HSE06 on r²SCAN+rVV10 geometries run on free-standing (100) slab of monoclinic (P21/c) ZrO2 with 6 cation layers, NH3 coverage of 1 per 28 Å² on each side (remark: this method missed its lab check; sensitive to the arrangement of H; the k-mesh can miss a band edge) finished: ionization energy (IE) from the bulk VBM to the mean vacuum level of the two faces = 6.55 eV
HSE06 on r²SCAN+rVV10 geometries run on a free-standing (111) film of 3 cation layers cut from polar orthorhombic (Pca21) HfO2, polar axis c, bare (remark: this method missed its lab check; the k-mesh can miss a band edge) finished: bulk-referenced ionization potential of the positively polarized surface = 7.50 eV, ionisation energy I from bulk Ev at the surface with negative bound charge = 8.77 eV
HSE06 on r²SCAN+rVV10 geometries run on a free-standing (101) film of 8 cation layers cut from polar orthorhombic (Pca21) Hf0.5Zr0.5O2, polar axis c, Hf and Zr in alternate planes, with 1 × (O replaced by NH) on each face per 37 Å² cell (remark: not checked against measurements; sensitive to the arrangement of H; the k-mesh can miss a band edge) finished: ionisation potential at the positive polar surface = 5.22 eV, ionisation energy at the polarisation's negative face = 6.91 eV, electron affinity χ of the positively poled surface = 1.36 eV, electron affinity χ of the negatively poled surface = 3.05 eV, calculated band gap (counting any surface states) = 3.86 eV